DFT results

Q: What does PBEsol + non-self-consistent spin-orbit coupling on rescaled r2SCAN geometries give for a freestanding nanowire (growth direction [0001], diameter 0.44 nm) of Pd2Al3 in P-3m1 (5 atoms per unit cell, composition Al3Pd2)?
A: The density of states at the Fermi level is 0.302 states/(eV atom).